Computed values

RPBE//r²SCAN+rVV10 gives the etch step (*O)2SiF2 + CF3(g) → (*O)SiF2(CF3) + *O• (CF3• breaking the Si-O back bond, from the Si side; once the site has reacted with 1 HF) on a-SiO$_{2}$ surface, F surface density 4.1 nm⁻² (at a site where one Si atom starts bonded to F at 1.56, F at 1.57, O at 1.60, O at 1.60 Å, 1.45 nm² cell) (remark: r2SCAN+rVV10 missed its lab check on barriers; one patch of a glass that a learned potential made; one site of one small amorphous model; semilocal DFT tends to lower or remove radicals' barriers; the surface is metastable, as it has a lower form) an activation barrier (from the adsorbed state) of 2.49 eV, a transition-state energy (relative to the separated reactants) of 2.70 eV, a reverse barrier of 0.26 eV and an overall barrier (largest rise from any state to a later one) of 2.70 eV.